Calculated properties

Task: estimate the the RPA on formation and cohesion (on r2SCAN's orbitals) result for Sr6Mg7H26 (C2/m).
Answer: cohesive energy by the RPA 2.49 eV per atom and formation energy by the RPA -0.46 eV per atom

Task: estimate the the RPA on formation and cohesion (on r2SCAN's orbitals) result for Ba3P4 (Fdd2).
Answer: cohesive energy by the RPA 3.80 eV per atom and formation energy by the RPA -1.12 eV per atom

Task: estimate the the RPA on formation and cohesion (on r2SCAN's orbitals) result for Ti3Os (Immm).
Answer: cohesive energy by the RPA 5.97 eV per atom

Q: What does the RPA on formation and cohesion (on r2SCAN's orbitals) give for Cu2GaAlS4 (I-4)?
A: The cohesive energy by the RPA is 3.81 eV per atom and the formation energy by the RPA is -0.89 eV per atom.

Q: What does the RPA on formation and cohesion (on r2SCAN's orbitals) give for Ca(N3)2 (Fddd)?
A: The cohesive energy by the RPA is 4.31 eV per atom and the formation energy by the RPA is 0.00 eV per atom.
As measured, Ca(N3)2 (Fddd) has a formation enthalpy of 3.5 kcal/mol (298 K).

Q: What does the RPA on formation and cohesion (on r2SCAN's orbitals) give for RaSn (Cmcm)?
A: The cohesive energy by the RPA is 3.03 eV per atom.

Task: estimate the the RPA on formation and cohesion (on r2SCAN's orbitals) result for TiCu4Al (Cmmm).
Answer: cohesive energy by the RPA 3.67 eV per atom

Task: estimate the the RPA on formation and cohesion (on r2SCAN's orbitals) result for Sb2TeI (R-3m).
Answer: cohesive energy by the RPA 2.37 eV per atom and formation energy by the RPA -0.15 eV per atom

Q: What does the RPA on formation and cohesion (on r2SCAN's orbitals) give for Mo2Fe3Si (P63/mmc)?
A: The cohesive energy by the RPA is 5.17 eV per atom and the formation energy by the RPA is -0.201 eV per atom.

Task: estimate the the RPA on formation and cohesion (on r2SCAN's orbitals) result for RaSbO2Br (Cmcm).
Answer: cohesive energy by the RPA 4.22 eV per atom and formation energy by the RPA -2.183 eV per atom

Q: What does the RPA on formation and cohesion (on r2SCAN's orbitals) give for orthorhombic SiP (Cmc2_1)?
A: The cohesive energy by the RPA is 4.09 eV per atom and the formation energy by the RPA is -0.18 eV per atom.
In the lab, it shows a formation enthalpy of -15 kcal/mol.

Q: What does the RPA on formation and cohesion (on r2SCAN's orbitals) give for Ti3AlC4 (Pm-3m)?
A: The cohesive energy by the RPA is 6.19 eV per atom.

Q: What does the RPA on formation and cohesion (on r2SCAN's orbitals) give for Ni3Cu (I4/mmm)?
A: The cohesive energy by the RPA is 4.01 eV per atom and the formation energy by the RPA is -0.003 eV per atom.

Task: estimate the the RPA on formation and cohesion (on r2SCAN's orbitals) result for Ba2(CN2)Cl2 (C2/m).
Answer: cohesive energy by the RPA 4.99 eV per atom and formation energy by the RPA -1.76 eV per atom

Q: What does the RPA on formation and cohesion (on r2SCAN's orbitals) give for Ag2InAlSe4 (I-4)?
A: The cohesive energy by the RPA is 3.22 eV per atom.

Task: estimate the the RPA on formation and cohesion (on r2SCAN's orbitals) result for Na2Mg(SO4)2 (P-3).
Answer: cohesive energy by the RPA 4.24 eV per atom and formation energy by the RPA -2.05 eV per atom